[a collision-limit estimate on ωB97M-V//PBE0-D3(BJ)] gas-phase reaction Si3H8 → SiH(SiH3)2 + H (remark: not checked against measurements): upper-limit estimate of log10(k∞ / s⁻¹) at T = 200 °C = -23.0, upper-limit estimate of log10(k∞ / s⁻¹) at T = 300 °C = -16.0, upper-limit estimate of log10(k∞ / s⁻¹) at T = 400 °C = -11.1
[a collision-limit estimate on ωB97M(2)//PBE0-D3(BJ)] the gas-phase reaction Bi(SiH3)3 → Bi(SiH3)2 + SiH3 (remark: not checked against measurements): upper-limit estimate of log10(k∞ / s⁻¹) at T = 200 °C = -6.7, upper-limit estimate of log10(k∞ / s⁻¹) at T = 300 °C = -2.3, upper-limit estimate of log10(k∞ / s⁻¹) at T = 400 °C = 0.7